Calculated properties

DFT (LDA) gives orthorhombic Pca2₁ Hf0.5Zr0.5O2 ((011) film at 0% biaxial strain, one quasi-random Hf16Zr16O64 cell) (remark: not checked against measurements) a ⟨ε^S⟩, static relative permittivity of 22.8, a static relative permittivity εr along the film normal at constant strain of 24.1, a mean optical dielectric constant of 5.33, a static k value along the long a-axis at fixed strain of 20.1, a static relative permittivity εr along the b axis at constant strain of 25.1 and a static relative permittivity εr along the polar c-axis at constant strain of 23.0. DFT-PBEsol gives charge-compensated Gd-doped tetragonal HfO2 (P42/nmc) with Gd on 6.25% of cation sites and vacancies on 1.56% of O sites (clamped to the polar phase's (111) plane at -1% biaxial strain, in its own lowest orientation, one quasi-random Hf30Gd2O63 cell) (remark: the same calculation in r2SCAN+rVV10 missed its lab check; the tetragonal cell is distorted, and is tetragonal only on average) a ⟨ε^S⟩, static relative permittivity of 32.5, a strain-clamped static relative permittivity normal to the film, c axis at about 55° to the normal of 30.1, a smallest eigenvalue of the static εr tensor at zero strain change of 22.2, an intermediate principal clamped static permittivity ε^S of 34.4 and a maximum principal value of the clamped static dielectric tensor (constant strain) of 40.8. DFT-r2SCAN predicts that Si-doped monoclinic Hf0.5Zr0.5O2 (P21/c) with 6.25% of cation sites substituted (stress-free, one quasi-random Hf15Zr15Si2O64 cell) has a ⟨ε^S⟩, static relative permittivity of 18.2, a smallest eigenvalue of the static εr tensor at zero strain change of 15.6, an intermediate principal clamped static permittivity ε^S of 18.5 and a maximum principal value of the clamped static dielectric tensor (constant strain) of 20.6. DFT (LDA) predicts that Mg-substituted m-phase ZrO2 (P21/c) with a Mg cation fraction of 3.12% and a compensating O-vacancy fraction of 1.56% (clamped to the polar phase's (111) plane at +1% biaxial strain, in its own lowest orientation, one quasi-random Zr31MgO63 cell) (remark: not checked against measurements; the monoclinic phase is strongly distorted) has a ⟨ε^S⟩, static relative permittivity of 21.1, a zero-frequency out-of-plane permittivity, strain-clamped, with long axis roughly 55° and twofold axis roughly 55° from the film normal and the normal in the obtuse monoclinic angle of 21.4, a mean optical dielectric constant of 5.41, a smallest eigenvalue of the static εr tensor at zero strain change of 20.0, an intermediate principal clamped static permittivity ε^S of 21.2 and a maximum principal value of the clamped static dielectric tensor (constant strain) of 22.0. DFT-HSE06 predicts that t-ZrO2 (space group P42/nmc) co-doped with 12.5% Al and 6.25% Si on cation sites plus 3.12% compensating V_O per O site (stress-free, one quasi-random Zr26Al4Si2O62 cell) (remark: the same calculation in r2SCAN+rVV10 missed its lab check) has a ⟨ε^S⟩, static relative permittivity of 37.5, a smallest eigenvalue of the static εr tensor at zero strain change of 20.3, an intermediate principal clamped static permittivity ε^S of 34.2 and a maximum principal value of the clamped static dielectric tensor (constant strain) of 58.0. r2SCAN+rVV10 gives charge-compensated Fe-doped tetragonal ZrO2 (P42/nmc) with Fe on 6.25% of cation sites and vacancies on 1.56% of O sites (stress-free, one quasi-random Zr30Fe2O63 cell) (remark: this method missed its lab check; the cell is held, and may deform if free) a ⟨ε^S⟩, static relative permittivity of 49.7, a smallest eigenvalue of the static εr tensor at zero strain change of 19.8, an intermediate principal clamped static permittivity ε^S of 56.8 and a maximum principal value of the clamped static dielectric tensor (constant strain) of 72.5. r2SCAN+rVV10 predicts that polar orthorhombic Hf0.5Zr0.5O2 (space group 29) with cation-site Ba at 3.12% and compensating O vacancies on 1.56% of the O sublattice ((001) film at +2% biaxial strain, one quasi-random Zr16Hf15BaO63 cell) (remark: not checked against measurements) has a ⟨ε^S⟩, static relative permittivity of 26.0, a static relative permittivity εr along the film normal at constant strain of 27.2, a mean optical dielectric constant of 4.86, a static k value along the long a-axis at fixed strain of 22.0, a static relative permittivity εr along the b axis at constant strain of 28.8 and a static relative permittivity εr along the polar c-axis at constant strain of 27.2. DFT-HSE06 predicts that polar orthorhombic (Pca21) Hf0.5Zr0.5O2 with Ti on 18.8% of the cation sites (stress-free, one quasi-random Hf13Zr13Ti6O64 cell) has a ⟨ε^S⟩, static relative permittivity of 30.2, a static k value along the long a-axis at fixed strain of 22.8, a static relative permittivity εr along the b axis at constant strain of 32.7 and a static relative permittivity εr along the polar c-axis at constant strain of 35.1. DFT-HSE06 predicts that monoclinic (P21/c) Hf0.5Zr0.5O2 with Y on 6.25% and Ge on 3.12% of cation sites and compensating vacancies on 1.56% of O sites (stress-free, one quasi-random Zr15Hf14Y2GeO63 cell) has a ⟨ε^S⟩, static relative permittivity of 18.0, a smallest eigenvalue of the static εr tensor at zero strain change of 15.5, an intermediate principal clamped static permittivity ε^S of 18.5 and a maximum principal value of the clamped static dielectric tensor (constant strain) of 20.0. r2SCAN+rVV10 gives tin-doped Hf0.5Zr0.5O2 in the polar Pca2_1 phase, Sn on 6.25% of cation sites ((001) film at -2% biaxial strain, one quasi-random Hf15Zr15Sn2O64 cell) (remark: not checked against measurements) a ⟨ε^S⟩, static relative permittivity of 21.0, a static relative permittivity εr along the film normal at constant strain of 22.9, a mean optical dielectric constant of 4.89, a static k value along the long a-axis at fixed strain of 18.5, a static relative permittivity εr along the b axis at constant strain of 21.8 and a static relative permittivity εr along the polar c-axis at constant strain of 22.9. DFT-r2SCAN gives monoclinic (P21/c) Hf0.5Zr0.5O2 with La on 6.25% and Ge on 3.12% of cation sites and compensating vacancies on 1.56% of O sites (stress-free, one quasi-random Zr15Hf14La2GeO63 cell) a ⟨ε^S⟩, static relative permittivity of 20.3, a smallest eigenvalue of the static εr tensor at zero strain change of 17.0, an intermediate principal clamped static permittivity ε^S of 21.2 and a maximum principal value of the clamped static dielectric tensor (constant strain) of 22.6. r2SCAN+rVV10 with PBEsol's Born charges and ε∞ predicts that a superlattice of alternating (111) layers of rock-salt SrO and BaO (2 and 1 cation planes in turn, stress-free, space group P-3m1, pseudocubic axes a ≤ b ≤ c, single domain at 0 K and fixed strain) (remark: not checked against measurements) has an orientationally averaged static dielectric constant of 24.0, a cross-plane static dielectric constant κ of 23.0, an a-axis static dielectric constant of 24.0, a b-axis static dielectric constant of 24.0 and a static dielectric constant along c of 24.0.